Computed values

With HSE06 hybrid DFT, we obtain for the (100) surface of Y3GeTe2 in Immm (8.4 Å film) a DOS within ~0.2 eV of EF of 0.447 states/eV per atom.

With HSE06 hybrid DFT, we obtain for Sn3Ga2Zn3N8 in P-4 a calculated widest DOS gap near the Fermi level EF of 1.377 eV and a calculated ε(lowest unoccupied) − ε(highest occupied) of 1.377 eV.

Calculations on the (11-20) surface of Nb2VWC3 in R3m (7.7 Å film) with optB88-vdW (remark: doubtful: it includes the strain energy of another functional's geometry) yield a surface energy of 3.1 J/m².

Calculations on MoZr3C2N2 in Cm with HSE06 hybrid DFT yield a DOS within ~0.2 eV of EF of 0.301 states/eV per atom.

With HSE06 hybrid DFT, we obtain for GaMn2W in P4/mmm a calculated energy band gap of 0.0 eV.

Calculations on AuAgCu4Y6 in I4/mmm with DFT (PBEsol) yield a formation energy of -0.3 eV atom⁻¹.

With PET-OMat-S+D3(BJ) (machine-learned potential), we obtain for AlPSiS in P3m1 a lowest optical-branch frequency at the BZ center (negative for an imaginary mode) of 76.33 cm-1.

With BEEF-vdW, we obtain for a neutral Hf vacancy (site 1 of 3) in ZnRu4Hf5 in P4/mmm (40-atom supercell, referenced to the pure elements) (remark: doubtful: it includes the strain energy of another functional's geometry) a ΔEf of 4.1 eV.

Calculations on a neutral Ti-on-Hf antisite (site 1 of 2) in Hf2TiSnS8 in P3m1 (36-atom cell, from the pure elements) with HSE06+D3(BJ) (remark: doubtful: it includes the strain energy of another functional's geometry) yield a ΔEf of 1.1 eV.

Calculations on Bi incorporated on the Ge sublattice (site 2 of 6) in PbSi5Ge6 in P3m1 (on 1 of 18 sublattice sites) with DFT-LDA (remark: doubtful: it includes the strain energy of another functional's geometry) yield a substitutional energy of 1.2 eV.

With DFT-LDA, we obtain for Sn2NiAuPd(11-20) surface in P3m1 (6.6 Å thick film) (remark: doubtful) a DOS within ~0.2 eV of EF of 0.477 states/eV per atom.

With r2SCAN meta-GGA, we obtain for the (001) surface of rutile HfO2 in P42/mnm (9.6 Å film) an ionisation energy of 6.2 eV.

Calculations on the (001) surface of Mg5In2Sn2 in C2/m (18.5 Å film) with SOGGA yield a DOS within ~0.2 eV of EF of 0.382 states/eV per atom.

Calculations on NbRb2F6 in P-3m1 with r²SCAN+SOC yield a DOS within ~0.4 eV of EF of 0.865 states/eV per atom.

With r²SCAN+D3(BJ)-ATM, we obtain for In4AuPd(101) surface in P4/mmm (7.4 Å thick film) a vacuum work function of 4.2 eV.

Calculations on VTi3C3N in Cm with DFT-LDA yield a DOS within ~0.4 eV of EF of 0.341 states/eV per atom.